| crystal | case | method | remark | ΔE‡ relative to the separated reactants [eV] |
|---|---|---|---|---|
| amorphous HfO2 with 6.7 OH per nm² | reaction O-H* + Hf(OtBu)4 → O-Hf(OtBu)3* + tBuOH (Hf(OtBu)4 = tetrakis(tert-butoxo)hafnium) at a full inhibitor layer of (dimethylamino)trimethylsilane (bound by SiMe3(NMe2) + H* → SiC3H9* + C2H7N; 2.5 per nm²), 1.19 nm² cell | ωB97M-V//r2SCAN+rVV10 | not checked against measurements; a surface atom is drawn up, over an unknown barrier; an unconfirmed saddle; one patch of a glass that a learned potential made; the top may be a constrained point on the way into the layer | 0.34 |